Compound, Symmetry, Method, Result
ZnVF5, P21/c, r²SCAN+U, N_v at room temperature 1.9e+21 cm^-3; energy separation to the next valence band of the same spin 0.00 eV; ΔE to VB top of opposite spin 2.75 eV
trigonal NbKRbCl6, "P-31c, #163", r²SCAN+rVV10 shifted to the HSE06 gap, RI (long-wavelength limit) 1.72; high-frequency dielectric constant ε_∞ 2.97; index of refraction n for 589 nm light 1.69; long-wavelength birefringence 0.020; refractive-index anisotropy at 589 nm 0.078; optical absorption edge at 1 μm⁻¹ (direct transitions only) 1.74 eV